First-principles data

NbO2 (P63/mmc)
functional: LDA
calculated bandgap energy: 0.0 eV
measured: NbO2 (I41/a): band gap = 0.88 eV